Ba2Pd6SiAs (R-3m) by DFT (r2SCAN) → elastic stiffness constant C33 130.4 GPa, elastic stiffness constant C44 21.44 GPa, isotropic Poisson ratio (VRH) 0.376, longitudinal sound velocity vl (polycrystalline) 4.028 km/s, speed of sound (shear waves, polycrystal) 1.797 km/s, θD from the mean sound velocity 217.6 K
YZnPb (P63/mmc) by DFT (PBEsol) → elastic stiffness constant C33 80.24 GPa, elastic stiffness constant C44 56.01 GPa, isotropic Poisson ratio (VRH) 0.233, longitudinal sound velocity vl (polycrystalline) 3.782 km/s, speed of sound (shear waves, polycrystal) 2.231 km/s, θD from the mean sound velocity 257.7 K
ordered Ga0.875Al0.125S (P3m1) by rVV10 → elastic stiffness constant C33 41.18 GPa, elastic stiffness constant C44 9.27 GPa, isotropic Poisson ratio (VRH) 0.259, direction-averaged hole mass mh (harmonic mean) 0.399 m0
NbNO5 (P4/nmm) by DFT (r2SCAN) (remark: doubtful: two programs disagree under PBEsol) → elastic stiffness constant C33 189.5 GPa
TaNi2Al5 (I4/mmm), at 6 GPa by DFT (r2SCAN) → elastic stiffness constant C33 276.4 GPa, elastic stiffness constant C44 132.6 GPa, isotropic Poisson ratio (VRH) 0.248, longitudinal sound velocity vl (polycrystalline) 6.887 km/s, speed of sound (shear waves, polycrystal) 3.984 km/s, θD from the mean sound velocity 556.6 K
PbTeWO6 (P3) by DFT (r2SCAN) → elastic stiffness constant C33 47.23 GPa, elastic stiffness constant C44 24.43 GPa, isotropic Poisson ratio (VRH) 0.257, longitudinal sound velocity vl (polycrystalline) 3.444 km/s, speed of sound (shear waves, polycrystal) 1.970 km/s, θD from the mean sound velocity 263.0 K
Co2NiGa (P4/mmm), on the lattice of Pt2NiGa by DFT (PBEsol) → elastic stiffness constant C33 68.21 GPa, elastic stiffness constant C44 62.84 GPa, largest on-site spin moment 1.441 Bohr magnetons
TiWIr6 (P-6m2) by hybrid DFT (HSE06) → elastic stiffness constant C33 753.4 GPa, elastic stiffness constant C44 189.3 GPa, isotropic Poisson ratio (VRH) 0.248, longitudinal sound velocity vl (polycrystalline) 5.738 km/s, speed of sound (shear waves, polycrystal) 3.323 km/s, θD from the mean sound velocity 453.9 K
Sr2ZrAu3Sb4 (P-4m2), on the lattice of Sr2ZrPd3Sb4 by DFT (r2SCAN) → elastic stiffness constant C33 134.6 GPa, elastic stiffness constant C44 14.09 GPa, isotropic Poisson ratio (VRH) 0.424
Ti2Co3Ge (P63/mmc) by DFT (PBEsol) → elastic stiffness constant C33 381.0 GPa, elastic stiffness constant C44 39.18 GPa, isotropic Poisson ratio (VRH) 0.335, longitudinal sound velocity vl (polycrystalline) 6.404 km/s, speed of sound (shear waves, polycrystal) 3.190 km/s, θD from the mean sound velocity 461.6 K
MoPt3Si5 (P3m1) by DFT (r2SCAN) → elastic stiffness constant C33 259.6 GPa, elastic stiffness constant C44 34.23 GPa, isotropic Poisson ratio (VRH) 0.405, longitudinal sound velocity vl (polycrystalline) 4.844 km/s, speed of sound (shear waves, polycrystal) 1.935 km/s, θD from the mean sound velocity 257.6 K
Mg2YSbO6 (R3) by DFT (r2SCAN) → elastic stiffness constant C33 236.6 GPa, elastic stiffness constant C44 88.73 GPa, isotropic Poisson ratio (VRH) 0.267, longitudinal sound velocity vl (polycrystalline) 7.226 km/s, speed of sound (shear waves, polycrystal) 4.073 km/s, θD from the mean sound velocity 595.2 K
YNi4GaAl2 (R-3m) by DFT (PBEsol) → elastic stiffness constant C33 160.1 GPa, elastic stiffness constant C44 60.16 GPa, isotropic Poisson ratio (VRH) 0.299, longitudinal sound velocity vl (polycrystalline) 5.606 km/s, speed of sound (shear waves, polycrystal) 3.001 km/s, θD from the mean sound velocity 412.9 K
La3AgN3 (P4/mmm) by DFT (PBEsol) → elastic stiffness constant C33 259.4 GPa, elastic stiffness constant C44 51.75 GPa, isotropic Poisson ratio (VRH) 0.277, longitudinal sound velocity vl (polycrystalline) 5.242 km/s, speed of sound (shear waves, polycrystal) 2.911 km/s, θD from the mean sound velocity 368.1 K
W2NbAl5 (I4/mmm) by DFT (r2SCAN) → elastic stiffness constant C33 260.8 GPa, elastic stiffness constant C44 104.8 GPa, isotropic Poisson ratio (VRH) 0.326
NbW2MoS8 (P3m1) by rVV10 → elastic stiffness constant C33 59.21 GPa, elastic stiffness constant C44 11.72 GPa, isotropic Poisson ratio (VRH) 0.257